Compound, Symmetry, Case, Functional, Remark, Result
bixbyite indium(III) oxide, No. 206, "Ru-on-In substitution, charge +1, spin 1, on the In site with 6 O at a mean 2.18 Å, about Ci symmetry, nucleus: Ru with 6 O at 1.97 to 2.05 Å, part of the defect and with the most spin", PBEsol on HSE06 geometries, not checked against measurements, quadrupole coupling eQVzz/h of ¹⁰¹Ru 137 MHz
3C-silicon carbide, -, "Ru-on-Si substitution, 3C polytype, charge +1, spin 1/2, about D2d symmetry, nucleus: Ru with 4 C at 1.96 Å, part of the defect and with the most spin", PBEsol on HSE06 geometries, not checked against measurements, quadrupole coupling eQVzz/h of ¹⁰¹Ru 119 MHz
GaN (gallium(III) nitride), -, "Ru-on-Ga substitution, charge 0, spin 1/2, about Cs symmetry, nucleus: Ru with 4 N at 2.00 to 2.04 Å, part of the defect and with the most spin", HSE06 hybrid DFT, not checked against measurements, quadrupole coupling eQVzz/h of ¹⁰¹Ru -166 MHz; field-gradient asymmetry η 0.71
α-aluminum oxide, -, "Ru-on-Al substitution, charge +2, spin 3/2, about C3 symmetry, nucleus: Ru with 6 O at 1.89 to 1.96 Å, part of the defect and with the most spin", r2SCAN on HSE06 geometries, not checked against measurements, quadrupole coupling eQVzz/h of ¹⁰¹Ru 6.36 MHz